With r2SCAN, we obtain for PdRu6P4 [P-6m2, #187] an Im ε_inter at ħω = 3 eV of 14 and an Im ε_inter at ħω = 5 eV of 12.

With r2SCAN+rVV10, we obtain for HfUAcS6 [P-31c, #163] a convex hull distance ΔE_hull of 85 meV per atom, a cohesive energy per atom of 5.76 eV/atom, a ρ of 5.73 g/cm³ and a heat of formation with spin-orbit effects included of -1.881 eV/atom.

Calculations on Ta2IrB2 [P4/mbm] with r2SCAN yield a shortest B–B distance of 1.88 angstrom, a shortest Ir–B bond length of 2.30 angstrom and a shortest Ta–B bond length of 2.48 angstrom.

Calculations on BiAgLi2F6 [R3, #146] with r2SCAN shifted to the HSE06 gap yield a refractive index for 589 nm light polarised normal to the c axis of 1.71 and a refractive index n in the crystallographic c direction at λ = 589 nm of 1.69.

Calculations on Gd3Zn11 [Immm] with r2SCAN yield an Im ε_inter at ħω = 0.5 eV of 70, an Im ε_inter at ħω = 0.75 eV of 57, an Im ε_inter at ħω = 1 eV of 40, an Im ε_inter at ħω = 1.25 eV of 34, an Im ε_inter at ħω = 1.5 eV of 31 and an Im ε_inter at ħω = 2 eV of 21.

Calculations on MoSi2-type PdTi2 with r2SCAN yield a CIELAB lightness L* of 82, a color coordinate a* of 0.00, a CIELAB b* of 3 and a chroma C* of 3.

With r2SCAN, we obtain for Co10Mn4CrSi5 [R-3m, #166] a principal EFG component V_zz at the Cr site of -0.88 ×10²¹ V/m², a chromium electric field gradient (EFG) asymmetry parameter of 0.00, a modulus of the chromium nuclear quadrupole coupling e²Qq/h of 3.20 MHz and a maximum chromium nuclear quadrupole resonance (NQR) frequency of 1.60 MHz.

With r2SCAN, we obtain for Zr2Ru5SnSi2 [P4/mbm] an Im ε_inter at ħω = 3 eV of 21 and an Im ε_inter at ħω = 5 eV of 11.